Calculated properties

- NaLa6Pb (space group P4/mmm): PBEsol net spin moment 0.00 Bohr magnetons per atom
- CaTiNiPtBi2 (space group I212121): r²SCAN theoretical minimum direct band gap 0.61 eV